Simulation summary

crystal	symmetry	case	functional	remark	result
fluorite-type PtGa2	Fm-3m	temperature: 300, mass of: Pt, mass: 106.4	Boltzmann equation in r²SCAN, with Pt's mass set to 106.4	without scattering by electrons; metallic, and in good metals electrons carry most of the heat; the lattice part leaves out scattering by electrons, so may be too high	r2SCAN lattice thermal conductivity κ_lat in the b direction at room temperature from the Boltzmann transport equation with one element's mass altered 4.91 W/(m K); lattice thermal conductivity along the c axis at room temperature (BTE, r2SCAN, one element's mass modified) 4.91 W/(m K)
ScTe2	P-3m1	temperature: 300, mass of: Sc, mass: 200.0	Boltzmann equation in r²SCAN+rVV10, with Sc's mass set to 200	without scattering by electrons; metallic, and in good metals electrons carry most of the heat; the lattice part leaves out scattering by electrons, so may be too high	r2SCAN lattice thermal conductivity κ_lat in the b direction at room temperature from the Boltzmann transport equation with one element's mass altered 4.42 W/(m K); lattice thermal conductivity along the c axis at room temperature (BTE, r2SCAN, one element's mass modified) 1.15 W/(m K)
Ni2FeSbO6	R3	temperature: 300, mass of: O, mass: 128.0	Boltzmann equation in r²SCAN, with O's mass set to 128	without scattering by spins	r2SCAN lattice thermal conductivity κ_lat in the b direction at room temperature from the Boltzmann transport equation with one element's mass altered 6.41 W/(m K); lattice thermal conductivity along the c axis at room temperature (BTE, r2SCAN, one element's mass modified) 6.07 W/(m K)
CaFe2O4-type BaGd2O4	-	temperature: 300, mass of: Ba, mass: 87.6	Boltzmann equation in r²SCAN, with Ba's mass set to 87.6	without scattering by spins	r2SCAN lattice thermal conductivity κ_lat in the b direction at room temperature from the Boltzmann transport equation with one element's mass altered 7.47 W/(m K); lattice thermal conductivity along the c axis at room temperature (BTE, r2SCAN, one element's mass modified) 3.06 W/(m K)
HgRuO4	P2/c	temperature: 300, mass of: Hg, mass: 65.4	Boltzmann equation in r²SCAN+rVV10, with Hg's mass set to 65.4	without scattering by electrons or spins	r2SCAN lattice thermal conductivity κ_lat in the b direction at room temperature from the Boltzmann transport equation with one element's mass altered 1.82 W/(m K); lattice thermal conductivity along the c axis at room temperature (BTE, r2SCAN, one element's mass modified) 7.39 W/(m K)
Ge2Te3	P-31m	temperature: 300, mass of: Ge, mass: 12.0	Boltzmann equation in r²SCAN+rVV10, with Ge's mass set to 12	without scattering by electrons	r2SCAN lattice thermal conductivity κ_lat in the b direction at room temperature from the Boltzmann transport equation with one element's mass altered 3.94 W/(m K); lattice thermal conductivity along the c axis at room temperature (BTE, r2SCAN, one element's mass modified) 1.39 W/(m K)
Sc4GeTe4	C2/m	temperature: 300, mass of: Sc, mass: 127.6	Boltzmann equation in r²SCAN, with Sc's mass set to 127.6	without scattering by electrons	r2SCAN lattice thermal conductivity κ_lat in the b direction at room temperature from the Boltzmann transport equation with one element's mass altered 4.97 W/(m K); lattice thermal conductivity along the c axis at room temperature (BTE, r2SCAN, one element's mass modified) 2.97 W/(m K)
Mg2VO3	P-3m1	temperature: 300, mass of: V, mass: 24.3	Boltzmann equation in r²SCAN, with V's mass set to 24.3	without scattering by spins	r2SCAN lattice thermal conductivity κ_lat in the b direction at room temperature from the Boltzmann transport equation with one element's mass altered 41.57 W/(m K); lattice thermal conductivity along the c axis at room temperature (BTE, r2SCAN, one element's mass modified) 43.21 W/(m K)
CrSbO4	I41md	temperature: 300, mass of: Sb, mass: 180.9	Boltzmann equation in r²SCAN, with Sb's mass set to 180.9	without scattering by spins	r2SCAN lattice thermal conductivity κ_lat in the b direction at room temperature from the Boltzmann transport equation with one element's mass altered 32.03 W/(m K); lattice thermal conductivity along the c axis at room temperature (BTE, r2SCAN, one element's mass modified) 40.41 W/(m K)
CdIn2SnAs4	I-42m	temperature: 300, mass of: Sn, mass: 72.6	Boltzmann equation in r²SCAN+rVV10, with Sn's mass set to 72.6	without scattering by electrons	r2SCAN lattice thermal conductivity κ_lat in the b direction at room temperature from the Boltzmann transport equation with one element's mass altered 11.10 W/(m K); lattice thermal conductivity along the c axis at room temperature (BTE, r2SCAN, one element's mass modified) 10.58 W/(m K)
CoPt3O6	Cmmm	temperature: 300, mass of: Co, mass: 236.0	Boltzmann equation in r²SCAN, with Co's mass set to 236	without scattering by spins	r2SCAN lattice thermal conductivity κ_lat in the b direction at room temperature from the Boltzmann transport equation with one element's mass altered 11.47 W/(m K); lattice thermal conductivity along the c axis at room temperature (BTE, r2SCAN, one element's mass modified) 23.53 W/(m K)
Ca4MnO5	R-3m	temperature: 300, grain: 50, mass of: Mn, mass: 40.1	Boltzmann equation in r²SCAN, with Mn's mass set to 40.1	without scattering by spins	r2SCAN lattice thermal conductivity κ_lat in the b direction at room temperature from the Boltzmann transport equation with one element's mass altered 7.12 W/(m K); lattice thermal conductivity along the c axis at room temperature (BTE, r2SCAN, one element's mass modified) 5.10 W/(m K); mean phonon thermal conductivity κ_ph for 50 nm grains at room temperature from the Boltzmann transport equation with r2SCAN force constants and an altered mass for one atomic species 4.95 W/(m K)
AgCu2AsTe4	I-42m	temperature: 300, mass of: As, mass: 27.0	Boltzmann equation in r²SCAN+rVV10, with As's mass set to 27	without scattering by electrons	r2SCAN lattice thermal conductivity κ_lat in the b direction at room temperature from the Boltzmann transport equation with one element's mass altered 2.77 W/(m K); lattice thermal conductivity along the c axis at room temperature (BTE, r2SCAN, one element's mass modified) 2.02 W/(m K)
GdTiSbO6	P312	temperature: 300, mass of: Sb, mass: 180.9	Boltzmann equation in r²SCAN, with Sb's mass set to 180.9	without scattering by spins	r2SCAN lattice thermal conductivity κ_lat in the b direction at room temperature from the Boltzmann transport equation with one element's mass altered 7.17 W/(m K); lattice thermal conductivity along the c axis at room temperature (BTE, r2SCAN, one element's mass modified) 6.03 W/(m K)
defect chalcopyrite manganese thiogallate	-	temperature: 300, mass of: Mn, mass: 200.6	Boltzmann equation in r²SCAN, with Mn's mass set to 200.6	without scattering by spins	r2SCAN lattice thermal conductivity κ_lat in the b direction at room temperature from the Boltzmann transport equation with one element's mass altered 8.07 W/(m K); lattice thermal conductivity along the c axis at room temperature (BTE, r2SCAN, one element's mass modified) 8.10 W/(m K)
Cd3MnTe4	Pmm2	temperature: 300, mass of: Cd, mass: 24.3	Boltzmann equation in r²SCAN, with Cd's mass set to 24.3	without scattering by spins	r2SCAN lattice thermal conductivity κ_lat in the b direction at room temperature from the Boltzmann transport equation with one element's mass altered 8.34 W/(m K); lattice thermal conductivity along the c axis at room temperature (BTE, r2SCAN, one element's mass modified) 8.77 W/(m K)
SmCrB4	Pbam	temperature: 300, mass of: Sm, mass: 24.0	Boltzmann equation in r²SCAN, with Sm's mass set to 24	without scattering by electrons or spins; metallic, and in good metals electrons carry most of the heat; the lattice part leaves out scattering by electrons, so may be too high	r2SCAN lattice thermal conductivity κ_lat in the b direction at room temperature from the Boltzmann transport equation with one element's mass altered 34.16 W/(m K); lattice thermal conductivity along the c axis at room temperature (BTE, r2SCAN, one element's mass modified) 52.53 W/(m K)
trirutile Cr2WO6	-	temperature: 300, mass of: W, mass: 127.6	Boltzmann equation in r²SCAN, with W's mass set to 127.6	without scattering by spins	r2SCAN lattice thermal conductivity κ_lat in the b direction at room temperature from the Boltzmann transport equation with one element's mass altered 25.48 W/(m K); lattice thermal conductivity along the c axis at room temperature (BTE, r2SCAN, one element's mass modified) 26.03 W/(m K)
rock-salt manganese(II) oxide	Fm-3m	temperature: 300, mass of: O, mass: 127.6	Boltzmann equation in r²SCAN+rVV10, with O's mass set to 127.6	without scattering by spins	r2SCAN lattice thermal conductivity κ_lat in the b direction at room temperature from the Boltzmann transport equation with one element's mass altered 7.06 W/(m K); lattice thermal conductivity along the c axis at room temperature (BTE, r2SCAN, one element's mass modified) 7.06 W/(m K)
Gd5Y3O12	I212121	temperature: 300, grain: 20, mass of: Y, mass: 157.2	Boltzmann equation in r²SCAN, with Y's mass set to 157.2	without scattering by spins	r2SCAN lattice thermal conductivity κ_lat in the b direction at room temperature from the Boltzmann transport equation with one element's mass altered 10.90 W/(m K); lattice thermal conductivity along the c axis at room temperature (BTE, r2SCAN, one element's mass modified) 10.80 W/(m K); mean phonon thermal conductivity κ_ph for 20 nm grains at room temperature from the Boltzmann transport equation with r2SCAN force constants and an altered mass for one atomic species 3.04 W/(m K)
MnIrO4	I41md	temperature: 300, mass of: Ir, mass: 54.9	Boltzmann equation in r²SCAN, with Ir's mass set to 54.9	without scattering by spins	r2SCAN lattice thermal conductivity κ_lat in the b direction at room temperature from the Boltzmann transport equation with one element's mass altered 44.93 W/(m K); lattice thermal conductivity along the c axis at room temperature (BTE, r2SCAN, one element's mass modified) 65.45 W/(m K)
Y2SiTe	R-3m	temperature: 300, mass of: Si, mass: 73.0	Boltzmann equation in r²SCAN, with Si's mass set to 73	without scattering by electrons; metallic, and in good metals electrons carry most of the heat; the lattice part leaves out scattering by electrons, so may be too high	r2SCAN lattice thermal conductivity κ_lat in the b direction at room temperature from the Boltzmann transport equation with one element's mass altered 13.02 W/(m K); lattice thermal conductivity along the c axis at room temperature (BTE, r2SCAN, one element's mass modified) 13.19 W/(m K)
NiPtF6	R-3	temperature: 300, mass of: Pt, mass: 72.6	Boltzmann equation in r²SCAN, with Pt's mass set to 72.6	without scattering by spins	r2SCAN lattice thermal conductivity κ_lat in the b direction at room temperature from the Boltzmann transport equation with one element's mass altered 10.56 W/(m K); lattice thermal conductivity along the c axis at room temperature (BTE, r2SCAN, one element's mass modified) 16.64 W/(m K)
ZnInSbSe	R3m	temperature: 300, mass of: Sb, mass: 74.9	Boltzmann equation in r²SCAN+rVV10, with Sb's mass set to 74.9	without scattering by electrons	r2SCAN lattice thermal conductivity κ_lat in the b direction at room temperature from the Boltzmann transport equation with one element's mass altered 3.69 W/(m K); lattice thermal conductivity along the c axis at room temperature (BTE, r2SCAN, one element's mass modified) 3.87 W/(m K)